cubic iridium (Fm-3m), random substitution of iridium by niobium, 5.8 defects per 100 lattice sites; LDA on PBEsol geometries; N(E<sub>F</sub>) 0.85 states/(eV atom)
wz-Zn<sub>0.67</sub>Mg<sub>0.33</sub>O with Hf and compensating vacancies on 4.17% and 4.17% of the cation lattice sites, respectively, stress-free, single Zn<sub>28</sub>Mg<sub>16</sub>Hf<sub>2</sub>O<sub>48</sub> special quasirandom structure, lowest-barrier path found without constraints for polarization reversal in 48 formula units; r2SCAN+rVV10; volume per cation at the transition state 22.88 Å^3; c/a (TS) 1.361; calculated band gap E<sub>g</sub> (at the transition state) 2.3 eV
O vacancy near the nitrided SiO<sub>2</sub>/4H-SiC interface (polar faces), 2.3 Å into the amorphous SiO2 from interface 1, the Si face, (0001), of 4H-SiC against nitrided SiO2, total charge +1, reaction: Si-H-Si → Si-Si + H on a nearby anion; r²SCAN (remark: one path at one site in one model; a higher saddle may be missing; not checked against measurements); forward barrier height 2.82 eV
monoclinic hafnium(IV) oxide, silicon–carbon defect pair (Si<sub>Hf</sub>–C<sub>O</sub>), O site, CN = 3 (Hf), d<sub>avg</sub> = 2.08 Å, M = 1 μB (q = +3), 0 μB (q = +2); HSE (remark: it has rearranged away from the named sites; such barriers missed their lab check, and real ones can be far lower); classical e⁻ capture barrier (CCD curve crossing, q<sub>initial</sub> = +3) 0.70 eV; Marcus electron-capture barrier, q = +3 0.46 eV
anosovite-type tritantalum pentanitride, manganese-on-tantalum substitution, site 8f (6 × N, mean bond length 2.09 Å); r2SCAN with HSE06 band edges (remark: less sure for a partly filled d or f shell; this method missed its lab check); (-/+) defect level above the top of the valence band 0.34 eV; (-/+) defect level below the bottom of the conduction band 1.93 eV
Ti in place of one Co atom 1.9 Å below the Co/Si-terminated CoSi2(110) surface, Ti relaxes off the site; rev-vdW-DF2 (remark: metastable, as the impurity lies lower away from the site); vertical offset of Ti above the highest atoms of the clean substrate -0.88 Å; off-site relaxation distance of titanium 1.05 Å; minimum Ti–Si interatomic distance 2.60 Å; net charge on titanium (Bader partitioning) 1.14 e; maximal displacement magnitude among host atoms 1.11 Å
interstitial H in non-crystalline In-Nb oxide of metal ratio In:Nb = 5:1, mean of the values at the individual sites; r2SCAN + transition-state theory (remark: a learned potential made the glass; not checked against measurements; in r2SCAN it would probably ionise first at some sites); log10 of the hop rate (s⁻¹) for the lowest-barrier H jump between metal atoms, charge state -1, 100 °C 0.7; log10 of the hop rate (s⁻¹) for the lowest-barrier H jump between metal atoms, charge state -1, 250 °C 4.2; log10 of the hop rate (s⁻¹) for the lowest-barrier H jump between metal atoms, charge state -1, 400 °C 6.1
zinc-blende indium monophosphide, gallium-on-phosphorus substitution, charge +3, spin 1/2, about Cs symmetry, nucleus: In with 4 P at 2.53 to 2.63 Å, 3.66 Å from the atom with the most spin, mean of 2 alike; HSE (remark: this charge is never the stable one; the isotropic part lacks core polarization); ¹¹⁵In hyperfine A-tensor eigenvalue with the smallest absolute value 20.5 MHz; principal ¹¹⁵In hyperfine coupling constant of intermediate magnitude 22.4 MHz; ¹¹⁵In hyperfine A-tensor eigenvalue with the largest absolute value 25.9 MHz
the gas-phase protolysis Ru(CH3)Cp(CO)2 + HCl → Ru(CH3)Cl(CO)2 + CpH; transition-state theory with Eckart tunneling on ωB97M-V//ωB97X-D3(BJ) (ωB97X-V for some structures) (remark: this method missed its lab check on rates; part of the path wasn't followed, so the barrier may be higher); decadic logarithm of the fraction of reactive collisions in the infinite-pressure limit at 100 °C -22.0; decadic logarithm of the fraction of reactive collisions in the infinite-pressure limit at 200 °C -18.1; decadic logarithm of the fraction of reactive collisions in the infinite-pressure limit at 300 °C -15.5; decadic logarithm of the fraction of reactive collisions in the infinite-pressure limit at 400 °C -13.7
CH<sub>3</sub> on Si-precovered (11.7 nm⁻²), Si-terminated NbSi<sub>2</sub>(10-12), lateral cell area: 1.53 nm²; rev-vdW-DF2 (remark: the layer has a lower arrangement that the search missed); d(C_ads–Si_surf), shortest 1.90 Å; C-H bond length of the adsorbed species 1.10 Å
alpha-quartz germanium(IV) oxide, yttrium–phosphorus defect pair (Y<sub>Ge</sub>–P<sub>Ge</sub>), charge 0, C1 symmetry, local vibrational mode: the 7th highest of 9, mostly of atoms other than the defect's P, in a phonon gap; r²SCAN (remark: its lab check passed, but had no case like this); vibrational frequency in the harmonic approximation 412 1/cm
regular Si atom (as a self-trapping site) near the interface of HfO2/SiO2 on Si(001) (model 2), within amorphous SiO<sub>2</sub>, 2.3 Å from interface 3 (second SiO<sub>2</sub>/HfO<sub>2</sub> boundary), 4 O neighbours at the site; HSE (remark: one site in one model); spin-only total magnetic moment of the supercell, charge state 0 0.00 Bohr magnetons
Ru-site Ta in amorphous Ru<sub>50</sub>Ti<sub>50</sub>, avg. over sites; r²SCAN (remark: a learned potential made the glass); Bader partial charge of tantalum 0.16 e; volume of the Bader basin of Ta 18.3 Å^3; Ta magmom 0 Bohr magnetons; nearest-neighbor distance of Ta 2.52 Å
luzonite-type Ga<sub>0.75</sub>Al<sub>0.25</sub>As, vanadium-on-gallium substitution, chemically ordered alloy; HSE (remark: this method missed its lab check); highest stable charge state 0.00 e; minimum stable charge state -1 e
Sc diffusion along the coincidence-site-lattice interface between Ru(0001) and Ti-terminated TiN(111), 16:13 surface unit cells, twist angle 13.9°, in-plane strain in TiN of 0.3% and 0.3%; RPBE (remark: the same calculation in r2SCAN missed its lab check; an idealized interface); ΔE<sub>seg</sub> (reference: most stable solute site in bulk Ru, negative = segregation favored) -0.31 eV
shorted capacitor with a tetragonal BaTiO<sub>3</sub> (001) ferroelectric layer (P4mm) on SrRuO<sub>3</sub>(001) with SrO termination and under Ir(001), 17 cation planes thick, ending in TiO2, cubic perovskite SrRuO3 and fcc Ir strained to fit the film, abrupt single-domain model, polarized away from the top interface, at the interface that the polarization points toward; r2SCAN+rVV10 (remark: not checked against measurements); distance between the film's outermost cation plane and the first electrode plane 1.88 Å; rumpling of the electrode's first atomic plane 0.12 Å; area-normalized Bader charge of the adjacent half-electrode 0.47 e/nm²; mean Bader charge q<sub>Bader</sub> of the film's outermost O -1.32 e; signed distance from the film's outermost cation plane to its outermost oxygen atom (outward positive) -0.09 Å
gaseous BCl2(NMe3), name: dichloro(trimethylamine)boron; binary-encounter-Bethe (BEB) theory on G0W0 levels//ωB97X-D3(BJ) (remark: not checked against measurements); total ionisation cross section σ<sub>ion</sub> for 50 eV electrons 19.9 Å²; total ionisation cross section σ<sub>ion</sub> for 70 eV electrons 20.7 Å²; total ionisation cross section σ<sub>ion</sub> for 100 eV electrons 19.9 Å²; total ionisation cross section σ<sub>ion</sub> for 200 eV electrons 15.5 Å²; total ionisation cross section σ<sub>ion</sub> for 500 eV electrons 8.91 Å²; total ionisation cross section σ<sub>ion</sub> for 1000 eV electrons 5.36 Å²
hexagonal boron nitride, boron–boron defect pair (B<sub>N</sub>–B<sub>N</sub>), at the measured lattice, charge -1, spin 1/2, about Cs symmetry, nucleus: N with 3 B at 1.44 to 1.45 Å, 3.61 Å from the atom with the most spin, mean of 2 alike; DD-PBE0 on HSE06 geometries; a<sub>iso</sub>(¹⁴N) 1.39 MHz; ¹⁴N dipolar HFCC A<sub>dip</sub> (A∥ = A<sub>iso</sub> + 2A_dip) 0.44 MHz; C<sub>Q</sub>(¹⁴N) -0.15 MHz; integrated spin magnetization in the atom's Voronoi volume 0.010 electrons
α-quartz SiO2 (P3221), Sn on Si's site next to Zr on Si's site, charge +1, spin 1/2, about C1 symmetry, nucleus: Sn with 4 O at 1.90 to 2.01 Å, part of the defect, 2.01 Å from the atom with the most spin; DD-PBE0 on HSE06 geometries (remark: the isotropic part lacks core polarization); isotropic component of the tin-119 hyperfine tensor 436 MHz; A<sub>dip</sub>(¹¹⁹Sn) (A∥ = A<sub>iso</sub> + 2A_dip) 16.2 MHz
amorphous InZnO_x (In/Zn = 1/1), O atom (bonded to 4 In; 3.45 Å from the defect) at interstitial H (charge -1; as a hydroxyl; nearest metals Zn at 2.5 Å, Zn at 2.7 Å, In at 2.8 Å, In at 2.8 Å and In at 3.0 Å); r²SCAN (remark: such values missed their lab check; a learned potential made the glass; it may ionize in a larger cell; metals trap two of the electrons, and in HSE06 such forms are almost never as stable as charge +1); ¹⁷O quadrupolar coupling constant C_Q -2.07 MHz; asymmetry parameter η of the electric field gradient tensor 0.26
amorphous Ni<sub>55</sub>W<sub>45</sub> with one added Pt atom, relaxed from the largest voids, site-averaged; RPBE on r2SCAN geometries (remark: not checked against measurements; a learned potential made the glass); solution energy with bulk platinum as the reference state -0.57 eV
amorphous 2:1:1 indium-gallium-zinc oxide, 18 O atoms (those within 4 Å of the defect) at an O vacancy with one H 3.1 Å away (charge -1; as H on metal; the missing O was bonded to 1 Ga and 2 Zn; the metals nearest to the vacant site are Zn at 1.6 Å, Ga at 1.6 Å, Zn at 2.2 Å, Zn at 2.6 Å and In at 3.3 Å); r²SCAN (remark: not checked against measurements; a learned potential made the glass; the structure isn't a minimum in HSE06; it may ionize in a larger cell; metals trap two of the electrons, and in HSE06 such forms are almost never as stable as charge +1; without the cell's charged background, about 0.2 eV higher per unit of positive charge); initial-state ⟨E<sub>B</sub>(defect) − E<sub>B</sub>(no defect)⟩ for the O 1s level of the same atoms -0.11 eV
amorphous InZnO_x (In/Zn = 2/1), O atom (of a hydroxyl; neighbours In at 2.25 Å (which has 6 O), In at 2.26 Å (5 O), In at 2.39 Å (6 O); H at 0.988 Å; 0.99 Å from the defect) at interstitial H (charge -1; as a hydroxyl; nearest metals In at 2.6 Å, In at 2.8 Å, In at 2.8 Å, In at 2.8 Å and In at 3.2 Å); r²SCAN (remark: such values missed their lab check; a learned potential made the glass; it may ionize in a larger cell; metals trap two of the electrons, and in HSE06 such forms are almost never as stable as charge +1; includes a lasting rearrangement of the glass); ¹⁷O quadrupolar coupling constant C_Q -4.32 MHz; asymmetry parameter η of the electric field gradient tensor 0.36
a shorted capacitor of polar (Pca21) Hf0.5Zr0.5O2 (001) between Si-ended CoSi2(001) electrodes, 16 cation planes thick, ordered alloy, fluorite-type CoSi2 strained to fit the film, abrupt single-domain model, polarization counted from cubic fluorite; PBEsol with a finer k-mesh on r2SCAN+rVV10 geometries (remark: the same calculation in r2SCAN+rVV10 missed its lab check; the electrode is strained by up to 5.1%; includes any change in the interface's bonding); switching-induced shift of the electron injection barrier (P away from minus toward the electrode) -0.01 eV
second transition state in the aqueous oxidation of the Si-H bond of Si(SiH3)(OH)2-H (a cluster model of silicon) by H2SO5, 3 further explicit waters, etchant at 1 mol/L, its parts already together, multistep oxidation; at this point: H-O forms, Si-H breaks, O-O breaks and 2 H transfers; ωB97M-V/SMD//B3LYP-D4; Wiberg index of the scissile Si–H bond to the leaving group 0.59; IAO partial charge of the central Si 1.26 e; charge of the departing H atom in the intrinsic atomic orbital basis -0.15 e
wurtzite ZnO (P63mc), Ag on Zn's site next to Sn on Zn's site, in its lowest form at each charge; DD-r2SCAN (remark: not checked against measurements); lowest principal value of the elastic dipole tensor for q = +2, E<sub>F</sub> = E<sub>VBM</sub> (positive = expansive) 14.6 eV; second-largest principal value of the elastic dipole tensor P<sub>ij</sub> at q = +2 with the Fermi level at the valence band edge (positive sign for expansion) 18.3 eV; maximum eigenvalue of the elastic dipole tensor P<sub>ij</sub> for q = +2 and E<sub>F</sub> = E<sub>VBM</sub> (positive = expansive) 24.0 eV
(111)-oriented germanium in which every top surface atom carries one H atom, etch step (*Ge)GeH2(OH) + HF(g) + H2O(g) → *GeH + GeH2F(OH)(g) + H2O(g) (HF breaking the last Ge-Ge back bond, with H2O as the proton's relay), 1.25 nm² slab model; HSE06-D3(BJ)//r2SCAN+rVV10 with a ωB97M-V cluster correction (remark: r2SCAN+rVV10 missed its lab check on barriers); activation energy from the adsorbed state 1.69 eV; energy of the transition state with respect to the infinitely separated reactants 0.76 eV; E<sub>a</sub>,rev (from adsorbed products) 1.37 eV; effective activation energy E<sub>a</sub>,eff (largest rise from any state to any subsequent state, desorption included) 1.69 eV
decomposition of AlH<sub>2</sub>(CH<sub>3</sub>O)* to AlH<sub>2</sub>* + CH<sub>3</sub>O* on D0₂₃-structured (I4/mmm) ZrAl<sub>3</sub>(110) with Al termination; harmonic transition-state theory on r2SCAN+rVV10//rev-vdW-DF2 (remark: the same calculation in rev-vdW-DF2 missed its lab check on barriers); log10(k<sub>f</sub>/s⁻¹) at 200 °C 4.5; log10(k<sub>f</sub>/s⁻¹) at 300 °C 5.9; log10(k<sub>f</sub>/s⁻¹) at 400 °C 7.0; log10 of the reverse reaction rate per site in s⁻¹ at unit coverages and 300 °C 7.9; log10 of the reactive sticking coefficient at 300 °C 0.0
cubic RuTi intermetallic (Pm-3m), (111) surface, relaxed 1×1 slab with Ti and Ru terminations, thickness 15.9 Å, interlayer spacing at the cut 0.89 Å, Ti-terminated face, Ti at a depth of 1.56 Å from the outermost atom; r²SCAN (remark: r2SCAN probably overstates the clean faces' magnetism); outward displacement from the ideal bulk position 0.07 Å; in-plane displacement from the bulk position 0.00 Å; q<sub>Bader</sub> 1.31 e; shortest Ti-Ru interatomic distance 2.605 Å; atomic moment μ<sub>at</sub> 0.00 Bohr magnetons
hexagonal La<sub>2</sub>O<sub>3</sub> with a bare (0001) surface, surface O atom (bonded to H and 3 La; 0.5 Å above the adsorbate-free surface's top heavy atom) beside reacted EtSH (split into C2H5S (on La) and H (on O)), θ = 0.83 nm⁻²; r2SCAN on r2SCAN+rVV10 geometries (remark: other products may be lower; a little less sure, as it converged slowly); final-state partial charge on O from Bader analysis, including the charge of the core hole -0.86 e
a bilayer of SnSSe (Se-Sn-S from the bottom) on ZrSe2 in AbC AcB stacking, sites lettered from the bottom, anions in capitals, strained to a common lattice; optB86b-vdW (remark: not checked against measurements); VB edge position relative to E<sub>vac</sub> on the upper side -5.955 eV; conduction band minimum relative to the top vacuum level -5.600 eV
amorphous In-Ga oxide (In:Ga = 2:1), O atom (of a hydroxyl; neighbours In at 2.13 Å (which has 6 O), In at 2.29 Å (6 O), In at 2.31 Å (5 O); H at 0.989 Å; 0.99 Å from the defect) at interstitial H (charge +1; as a hydroxyl; nearest metals In at 2.3 Å, In at 2.6 Å, In at 2.7 Å, In at 2.7 Å and Ga at 3.0 Å), 1 eV broadening, energy scale calibrated to ZnO's measured peak; r2SCAN with a full core hole (remark: not checked against measurements; a learned potential made the glass); oxygen K-edge photoabsorption cross section at peak 1 of 3 0.98 Mb; X-ray absorption cross-section σ at the 2nd of 3 O K-edge peaks 0.99 Mb; oxygen K-edge X-ray absorption cross section at peak 3 of 3 0.48 Mb